DFT results

α-cristobalite SiO2(101) with 4.9 single silanols per nm², etch step (*O)3SiCl + HF(g) + H2O(g) → (*O)2SiClF + *OH + H2O(g) (HF breaking the Si-O back bond, with H2O as the proton's relay), 1.63 nm² cell by r²SCAN+rVV10 (remark: this method missed its lab check on barriers; a better way to the gas may need less; a higher saddle may lie on the way; a lower path may exist) -> effective barrier (largest energy rise from an earlier to a later state along the pathway, including desorption) 1.59 eV